Computed values

Calculations on TiCuAl$_4$ (I4/mmm) with PET-OMAD-S (machine-learned potential) yield an enthalpy of formation of 0.00 eV/atom. With SevenNet-l3i5 (machine-learned potential), we obtain for TiSiO$_4$ (Cmmm) an enthalpy of formation of -2.77 eV/atom. With r²SCAN, we obtain for B2 TaMo an enthalpy of formation of -0.20 eV/atom. Calculations on Cu3VSe4 (I-43m) with LDA (remark: doubtful: it includes the strain energy of another functional's geometry) yield an enthalpy of formation of 0.06 eV/atom.